When the (11-20) surface of NaBeP (space group P-6m2) (3.7 Å film) is calculated with DFT (LDA) (remark: doubtful: it includes the strain energy of another functional's geometry), the surface energy is 1.0 J/m².
When a (101)-oriented surface of CaV2Ga4 (space group I4/mmm, #139) (film thickness 12.1 Å) is calculated with DFT-HSE06 (remark: doubtful: it includes the strain energy of another functional's geometry), the surface energy is 1.6 J/m².
We ran MACE-MPA-0 (machine-learned potential) on a (10-10)-oriented surface of Y3CuGa2Al3 (space group P-62m, #189) (film thickness 12.0 Å) and found that its surface energy is 1.2 J/m².
When a (110)-oriented surface of PbSn2SSe2 (space group I4/mmm, #139) (film thickness 5.9 Å) is calculated with DFT-HSE06 (remark: doubtful: it includes the strain energy of another functional's geometry), the surface energy is 0.0 J/m².
We ran DFT-r2SCAN on a (101)-oriented surface of Co4Zn (space group I4/m, #87) (film thickness 8.9 Å) and found that its surface energy is 2.5 J/m².
When a (11-20)-oriented surface of LiVSe2 (space group R3m, #160) (film thickness 10.1 Å) is calculated with SCAN+rVV10 (remark: doubtful: it includes the strain energy of another functional's geometry), the surface energy is 0.9 J/m².
We ran PET-OMat-S (machine-learned potential) on the (100) surface of MnRh5Cu2 (space group I4/mmm) (3.8 Å film) and found that its surface energy is 2.2 J/m².
We ran DFT (LDA) on a (100)-oriented surface of Ti6C2N (space group P4_2/mnm, #136) (film thickness 7.4 Å) (remark: doubtful: it includes the strain energy of another functional's geometry) and found that its surface energy is 3.2 J/m².
When a (11-20)-oriented surface of BiInO3 (space group R3c, #161) (film thickness 8.8 Å) is calculated with DFT-PBEsol, the surface energy is 1.0 J/m².
When a (11-20)-oriented surface of CuAl4 (space group R-3m, #166) (film thickness 11.2 Å) is calculated with DFT-r2SCAN, the surface energy is 1.1 J/m².
When a (11-20)-oriented surface of CoCuAl5 (space group R3m, #160) (film thickness 5.6 Å) is calculated with EAM (force field), the surface energy is 1.3 J/m².
We ran MACE-MPA-0 (machine-learned potential) on a (110)-oriented surface of Ba3Mg2 (space group P4/mmm, #123) (film thickness 12.1 Å) and found that its surface energy is 0.3 J/m².
We ran DFT (LDA) on a (010)-oriented surface of CsTlF2 (space group C2/m, #12) (film thickness 8.3 Å) (remark: doubtful: it includes the strain energy of another functional's geometry) and found that its surface energy is 0.2 J/m².
When the (11-20) surface of InTeS2 (space group R-3m) (3.8 Å film) is calculated with SevenNet-l3i5 (machine-learned potential), the surface energy is 0.1 J/m².
We ran BEEF-vdW on a (110)-oriented surface of Fe4NiAl5 (space group P4/mmm, #123) (film thickness 4.0 Å) (remark: doubtful: it includes the strain energy of another functional's geometry) and found that its surface energy is 1.8 J/m².
When a (10-10)-oriented surface of Hf4CN3 (space group P-3m1, #164) (film thickness 8.2 Å) is calculated with PET-MAD-S 1.6 (machine-learned potential), the surface energy is 2.6 J/m².
We ran DFT-PBEsol on a (100)-oriented surface of Pt2NiCu3 (space group C2/m, #12) (film thickness 3.9 Å) and found that its surface energy is 2.3 J/m².
When a (100)-oriented surface of YSeF (space group P4/nmm, #129) (film thickness 11.5 Å) is calculated with r2SCAN+D3(BJ)-ATM, the surface energy is 1.0 J/m².
When a (100)-oriented surface of BaNiO2 (space group Cmcm, #63) (film thickness 11.3 Å) is calculated with DFT-r2SCAN, the surface energy is 1.2 J/m².
We ran DFT-PBEsol on a (110)-oriented surface of NbV4Fe5 (space group P4/mmm, #123) (film thickness 4.0 Å) (remark: doubtful) and found that its surface energy is 2.7 J/m².
We ran DFT-r2SCAN on a (100)-oriented surface of Ag7Cu2 (space group C2/m, #12) (film thickness 13.0 Å) and found that its surface energy is 1.3 J/m².
We ran DFT-HSE06 on a (11-20)-oriented surface of ScPbIO6 (space group P312, #149) (film thickness 10.7 Å) (remark: doubtful: it includes the strain energy of another functional's geometry) and found that its surface energy is 1.0 J/m².
We ran MACE-MPA-0 (machine-learned potential) on a (11-20)-oriented surface of AgSnBi (space group R-3m, #166) (film thickness 9.0 Å) and found that its surface energy is 0.4 J/m².
We ran r2SCAN+rVV10 on a (101)-oriented surface of Lu2MoO6 (space group I-42m, #121) (film thickness 3.9 Å) and found that its surface energy is 0.8 J/m².
When a (11-20)-oriented surface of InAl4N2P3 (space group R3m, #160) (film thickness 5.5 Å) is calculated with DFT-r2SCAN, the surface energy is 0.9 J/m².
We ran DFT (LDA) on a (010)-oriented surface of Ba5SnS6 (space group C2/m, #12) (film thickness 19.9 Å) (remark: doubtful: it includes the strain energy of another functional's geometry) and found that its surface energy is 0.7 J/m².
When a (11-20)-oriented surface of HgZn3Se4 (space group P3m1, #156) (film thickness 10.1 Å) is calculated with optB88-vdW (remark: doubtful: it includes the strain energy of another functional's geometry), the surface energy is 0.4 J/m².
We ran DFT-HSE06 on a (100)-oriented surface of Ca3Mg2Al7 (space group C2/m, #12) (film thickness 13.8 Å) (remark: doubtful: it includes the strain energy of another functional's geometry) and found that its surface energy is 0.8 J/m².
When a (101)-oriented surface of Sc4Zn (space group I4/mmm, #139) (film thickness 6.4 Å) is calculated with DFT-PBEsol, the surface energy is 1.4 J/m².
When a (10-10)-oriented surface of CaZnGe (space group P-62m, #189) (film thickness 11.9 Å) is calculated with BEEF-vdW (remark: doubtful: it includes the strain energy of another functional's geometry), the surface energy is 1.0 J/m².
We ran DFT-HSE06 on a (001)-oriented surface of Ti2Nb (space group I4/mmm, #139) (film thickness 13.1 Å) (remark: doubtful: it includes the strain energy of another functional's geometry) and found that its surface energy is 1.7 J/m².
We ran DFT-r2SCAN on the (001) surface of TaGe (space group P213) (5.1 Å film) and found that its surface energy is 1.9 J/m².